- diamond-cubic germanium (Fd$\bar{3}$m), carbon at an interstitial site (C$_{\mathrm{i}}$), at the measured lattice, charge 0, atom: Ge with 4 Ge at 2.47 to 2.56 Å, 3.9 Å from the defect: DFT (r2SCAN) (remark: the ground state's spin is unsure) QTAIM atomic charge of Ge in the ground state -0.02 e, defect-induced change in the Bader charge on germanium -0.02 e